amorphous SiO$_2$ with 4.1 OH groups/nm², B atom (in BCl; bonded to Cl, and to 2 O of the surface) of the adsorbed product of the step O-H* + O-BCl2* → (O)2BCl* + HCl (earlier: BCl3 binds at O-H and loses Cl as HCl), at a coverage of 0.69/nm² by HSE06 ΔSCF on r2SCAN+rVV10 geometries (remark: not checked against measurements; one small patch, and a learned potential made the glass; the surface is metastable, as it has a lower form; the product may have lower forms) → B 1s BE shift from B with 3 bonded Cl neighbors in BCl$_3$ vapor -0.87 eV
cubic BAs (space group F$\bar{4}$3m, No. 216), pair made of a H interstitial and a H interstitial, charge 0, atom: B with 1 H at 1.18 Å and 3 As at 2.03 to 2.04 Å, 1.2 Å from the defect by PBEsol ΔSCF on r2SCAN geometries (remark: such values missed their lab check, which had only other elements) → B 1s binding energy shift with respect to the pristine bulk -0.91 eV
pristine ($\bar{1}$11) facet of m-ZrO$_2$, B atom (in B2H6; bonded to 4 H, and to Zr of the surface) of reacted B2H6 (rearranged), at a coverage of 0.75/nm² by HSE06 ΔSCF on r2SCAN+rVV10 geometries (remark: not checked against measurements; other products may be lower) → BE(B 1s) − BE(B 1s, B bonded to 4 H and B in B$_2$H$_6$ gas) -3.35 eV
amorphous Si$_3$N$_4$ bearing 4.3 NH$_2$ groups and 4.3 NH groups per square nanometer, B atom (bonded to 3 Cl, and to N of the surface) of intact adsorbed BCl3, at a coverage of 0.86/nm² by PBEsol ΔSCF on r2SCAN+rVV10 geometries (remark: not checked against measurements; one small patch, and a learned potential made the glass; the surface is metastable, as it has a lower form) → B 1s BE shift from B with 3 bonded Cl neighbors in BCl$_3$ vapor -3.61 eV
w-AlN, pair made of a H interstitial and B substituting for Al, charge -1, atom: B with 1 H at 1.22 Å and 3 N at 1.63 to 1.64 Å, part of the defect by HSE06 ΔSCF on r2SCAN geometries (remark: such values missed their lab check, which had only other elements) → B 1s core-level binding energy shift relative to substitutional B on the Al site in charge state 0 -1.45 eV
zinc-blende GaAs (space group F$\bar{4}$3m, No. 216), pair made of a H interstitial and B substituting for Ga, charge +1, atom: B with 4 As at 2.14 to 2.17 Å, part of the defect by r2SCAN ΔSCF (remark: such values missed their lab check, which had only other elements; one k-point can split like atoms by about 0.3 eV) → B 1s core-level binding energy shift relative to substitutional B on the Ga site in charge state 0 0.21 eV, initial-state term of ΔE$_B$(B 1s) (reference: B on the Ga site, defect charge 0) 0.18 eV, final-state contribution to the B 1s core-level shift relative to B on the Ga site in charge state 0 0.03 eV
MgO(100) (clean surface), B atom (bonded to 3 Cl, and to O of the surface) of intact adsorbed BCl3, at a coverage of 0.71/nm² by PBEsol ΔSCF on r2SCAN+rVV10 geometries (remark: not checked against measurements; a bond of the surface opens) → B 1s BE shift from B with 3 bonded Cl neighbors in BCl$_3$ vapor -2.55 eV
adsorbate-free (111) surface of CoSi$_2$ with Si/Co/Si as its top three atomic layers, B atom (in B2H5; bonded to 3 H and B, and to Si and Co of the surface) of reacted B2H6 (split into B2H5 (on Co and Si) and H (on Co)), at a coverage of 0.91/nm² by PBEsol ΔSCF on r2SCAN+rVV10 geometries (remark: not checked against measurements; other products may be lower) → E$_B$(B 1s) + Φ(adsorbate-free surface) − E$_B$(B 1s, B bonded to 4 H and B in B$_2$H$_6$ gas) -1.89 eV
pristine (001) facet of m-HfO$_2$, B atom (in BCl2; bonded to 2 Cl, and to 2 O of the surface) of reacted BCl3 (split into BCl2 (on Hf and O) and Cl (on Hf)), at a coverage of 0.95/nm² by PBEsol ΔSCF on r2SCAN+rVV10 geometries (remark: not checked against measurements; the surface is metastable, as it has a lower form; other products may be lower) → B 1s BE shift from B with 3 bonded Cl neighbors in BCl$_3$ vapor -1.58 eV
h-BN (space group P63/mmc), B on N's site, at the measured lattice, charge 0, atom: B with 3 N at 1.45 to 1.47 Å, 2.9 Å from the defect by HSE06 ΔSCF on r2SCAN geometries (remark: such values missed their lab check, which had only other elements) → B 1s binding energy shift with respect to the pristine bulk 0.11 eV
clean Co(0001), B atom (in B2H5; bonded to 3 H and B, and to 3 Co of the surface; one of 2 alike) of reacted B2H6 (split into B2H5 (on Co) and H (on Co)), at a coverage of 1.19/nm² by RPBE ΔSCF on r2SCAN+rVV10 geometries (remark: not checked against measurements; other products may be lower) → E$_B$(B 1s) + Φ(adsorbate-free surface) − E$_B$(B 1s, B bonded to 4 H and B in B$_2$H$_6$ gas) -3.32 eV
clean Cu(111), B atom (in BBr2; bonded to 2 Br, and to 3 Cu of the surface) of reacted BBr3 (split into BBr2 (on Cu) and Br (on Cu)), at a coverage of 1.14/nm² by PBEsol ΔSCF on r2SCAN+rVV10 geometries (remark: not checked against measurements; other products may be lower) → boron 1s core-electron binding energy shift (ΔCEBE) from B bonded to 3 Br in gaseous BBr$_3$, after addition of the work function of the surface without adsorbate -4.01 eV
Ru(0001) with one hcp-bound O atom per four top-layer Ru atoms (2×2 periodicity), B atom (bonded to 3 Cl, and to Ru of the surface) of intact adsorbed BCl3, at a coverage of 0.99/nm² by r2SCAN ΔSCF on r2SCAN+rVV10 geometries (remark: not checked against measurements; at best metastable, as a reacted form is lower) → boron 1s core-electron binding energy shift (ΔCEBE) from B bonded to 3 Cl in gaseous BCl$_3$, after addition of the work function of the surface without adsorbate -3.86 eV, initial-state B 1s CLS vs B bonded to 3 Cl in BCl$_3$(g), after adding Φ of the adsorbate-free surface -0.63 eV, relaxation contribution to the B 1s chemical shift relative to B bonded to 3 Cl in the free BCl$_3$ molecule, after addition of the adsorbate-free substrate's work function -3.23 eV
4H-SiC, pair made of a C monovacancy and B substituting for C, 4H polytype, charge -1, on the C site with 4 Si at 1.89 Å, atom: B with 4 Si at 1.92 to 1.99 Å, part of the defect by HSE06 ΔSCF on r2SCAN geometries (remark: such values missed their lab check, which had only other elements) → B 1s core-level binding energy shift relative to substitutional B on the Si site in charge state -1 -3.43 eV
clean (0001) face of Al$_2$O$_3$ in the alpha phase, B atom (bonded to 3 F, and to O of the surface) of intact adsorbed BF3, at a coverage of 0.73/nm² by PBEsol ΔSCF on r2SCAN+rVV10 geometries (remark: not checked against measurements; partly dissociated, with a bond stretched by over 18%) → B 1s BE shift from B with 3 bonded F neighbors in BF$_3$ vapor -3.18 eV
bare C54-TiSi2(001), B atom (bonded to 4 H and B) of intact adsorbed B2H6, coverage 0.64 per nm² by PBEsol ΔSCF on r2SCAN+rVV10 geometries (remark: not checked against measurements; the thin slab distorts; the surface is metastable, as it has a lower form; at best metastable, as a reacted form is lower; a charge-transfer final state, so the main line may lie higher) → E$_B$(B 1s) + Φ(adsorbate-free surface) − E$_B$(B 1s, B bonded to 4 H and B in B$_2$H$_6$ gas) -3.55 eV
diamond-cubic Ge, pair made of a Si substitutional and a B substitutional, at the measured lattice, charge -1, atom: B with 1 Si at 2.08 Å and 3 Ge at 2.15 to 2.16 Å, part of the defect by PBEsol ΔSCF on r2SCAN geometries (remark: such values missed their lab check, which had only other elements; one k-point can split like atoms by about 0.3 eV) → B 1s core-level binding energy shift relative to substitutional B on the Ge site in charge state -1 -0.09 eV
wurtzite GaN (space group P63mc), B on Ga's site next to interstitial N, charge -1, atom: B with 4 N at 1.44 to 1.70 Å, part of the defect by PBEsol ΔSCF on r2SCAN geometries (remark: such values missed their lab check, which had only other elements) → B 1s core-level binding energy shift relative to substitutional B on the Ga site in charge state 0 -1.46 eV